Simulation summary

## tetragonal Hf2TiO6 (#139)
SevenNet-0 (machine-learned potential) results
mean atomic volume: 10.4 Å3/atom